Compound; Method; Remark; Adsorption energy from the free atom (negative if bound) [eV]
H adatom on Al(110); GGA-PBEsol; not checked against measurements; -2.403